r²SCAN+rVV10 gives inverse perovskite InLa₃N a N(E_F) of 0.44 per eV per atom.
r2SCAN gives monoclinic Ag₂La₅Pd₅ (C2/m) a Drude plasma energy ħΩ_p of 2.68 eV, a Fermi velocity v_F (rms) of 3.30 ×10⁵ m/s, a figure of merit ρ_0λ of 24.4 ×10⁻¹⁶ Ω m², a lowest plasma frequency ω_p of 2.13 eV, a largest intraband plasma frequency of 2.95 eV and a ρλ product along the best axis of 20.1 ×10⁻¹⁶ Ω m².
HSE06 predicts that hexagonal Li₂NbO₄Ta (P6̄m2) has a calculated band-gap energy of 2.23 eV.
r2SCAN predicts that Rb2PbSi3O9 (P63/m) has a Rb 4p orbital occupancy per atom of 6.0, a Rb 4p-band center vs. VBM (occupied states) of -8.54 eV, a Pb 6s orbital occupancy per atom of 0.8, a Pb 6s-band center vs. VBM (occupied states) of -7.47 eV, a Pb 6p orbital occupancy per atom of 0.9 and a Pb 6p-band center vs. VBM (occupied states) of -4.02 eV.
r2SCAN predicts that orthorhombic NiPdZr₂ (Amm2) has a Zr 4d contribution to N(E_F) in states per eV per Zr atom of 0.67, a Ni 3d contribution to N(E_F) in states per eV per Ni atom of 0.23 and a Pd 4d contribution to N(E_F) in states per eV per Pd atom of 0.095.
r2SCAN gives Nb4C2SbP (P-6m2) a Drude plasma energy ħΩ_p of 4.59 eV, a Fermi velocity v_F (rms) of 5.06 ×10⁵ m/s, a figure of merit ρ_0λ of 12.9 ×10⁻¹⁶ Ω m², a lowest plasma frequency ω_p of 4.56 eV, a largest intraband plasma frequency of 4.61 eV and a ρλ product along the best axis of 12.7 ×10⁻¹⁶ Ω m².
r²SCAN+rVV10 predicts that orthorhombic SSe₂Sn₂ (Cmc2₁) has an average partial charge on tin by Bader partitioning of 1.08 e, an average partial charge on selenium by Bader partitioning of -0.63 e and an average partial charge on sulfur by Bader partitioning of -0.91 e.
r2SCAN gives tetragonal AlCo₂Cu₂GaTi₂ (P4̄m2) a formation energy per atom of -0.38 eV per atom.